Simulation summary

| crystal | symmetry | method | lowest Γ-point phonon frequency excluding acoustic modes (imaginary reported as negative) [cm-1] |
|---|---|---|---|
| Cd₃HgS₂Se₂ | Cm | Stillinger-Weber (force field) | 64.64 |